TaS₂ [R3̄m], at 1.5 gigapascals / r²SCAN+D3(BJ) / DOS within ~0.2 eV of EF 0.492 states/eV per atom
Al₃GaGe₄Se₄ [R3̄m] / HSE06+D3 / calculated energy band gap 1.27 eV
Ni₅Pd [P4/mmm], without spin polarization / r²SCAN+rVV10 / DOS within ~0.2 eV of EF 2.402 states/eV per atom / relative energy E_rel (FM-initialized state taken as zero) 121.3 meV per Ni atom
Co₂As [I4/mmm] / r²SCAN+rVV10 (remark: doubtful) / DOS within ~0.4 eV of EF 0.648 states/eV per atom
C₂₆H₁₀F₄S₄ [P2₁/c] / rVV10 (remark: without LO-TO splitting) / highest Γ-point phonon frequency 3151 1/cm
La4PdO8 [Cmmm] / HSE06 (remark: doubtful) / CBM effective mass 1.32 m₀
Mg₃Zn₃S₄Se₂ [P3m1], ε_[11̄00] = -2%, uniaxial / PBEsol / atomic volume 21.8 Å³ per atom
MnNi₂As [P4/mmm], (001)-plane biaxial strain: -2.4% / PET-OMat-S (machine-learned potential) / strain energy Es 6.301 meV/atom / mean in-plane stress σ∥ (positive = tensile) -3.615 GPa
NbCu₂ [I4/mmm], in the unit cell of MoCu₂ / HSE06 / K0 201 GPa
Zr₂MnCu [Immm], (001)-plane biaxial strain: +1.5% / r2SCAN / atomic volume 16.9 Å³ per atom
C7H5NS5 [P-1] / HSE06+D3(BJ) (remark: doubtful: the cells may differ in a second way, such as a distortion that only some of them made, so their differences needn't come from the stated change) / calculated minimum direct band gap 1.870 eV / hole effective mass mh* harmonically averaged over directions 1.706 m₀
Nb₅MnIr₄ [P4/mmm] / r2SCAN / DOS within ~0.2 eV of EF 0.701 states/eV per atom
ZrPt2S2Se4 [P-3m1] / r²SCAN+D3(BJ) / density 7.255 g/cm^3 / average nearest-neighbour interatomic distance 2.527 Å / a-axis lattice constant 3.698 Å / c-axis lattice parameter 16.65 Å / mean bond length between the Zr site and its 6 nearest neighbours 2.572 Å
Mn₃N₂ [I4/mmm], ε_[001] = -3%, uniaxial / PET-OMat-S (machine-learned potential) (remark: not the ground state) / atomic volume 9.6 Å³ per atom
Cu₂GaAsSe₄ [I4̄] / r2SCAN / hole effective mass mh* harmonically averaged over directions 0.671 m₀ / 50th-percentile optical transition energy 2.524 eV
Cd₇S₂SeTe₄ [R3m] / PBEsol / DOS within ~0.4 eV of EF 0.275 states/eV per atom
Ru₂Ir₃Co [Amm2] / rSCAN / DOS within ~0.2 eV of EF 0.961 states/eV per atom / spin polarisation of the electronic states near the Fermi level 8.42 % / largest on-site spin moment 1.801 μB
Ta₅Pb [Cmmm] / LDA / DOS within ~0.2 eV of EF 0.754 states/eV per atom
W3Sn [Pm-3n] / PET-OMAD-S (machine-learned potential) / atomic volume 16.5 Å³ per atom
C₁₁H₂₄Cl₆Tl₂Te₂ [P1̄] / r²SCAN+D3(BJ) / atomic volume 13.6 Å³ per atom
Ta2WSnS8 [Cm], at 4 GPa / r²SCAN+D3(BJ) / DOS within ~0.4 eV of EF 0.327 states/eV per atom
CS₁₄ [R3̄m], at 1 gigapascals / r²SCAN+D3(BJ) / hole effective mass mh* harmonically averaged over directions 2.447 m₀
Ta₂V₂C₃ [R3m] / PET-OMAD-S (machine-learned potential) / K0 254 GPa
gamma-MnO2 [C2/m] / PBEsol (remark: not the ground state) / calculated energy band gap 0.24 eV [measured: MnO2 (β): band gap 0.26 eV (thermal gap from intrinsic conduction, intrinsic conductivity vs temperature)]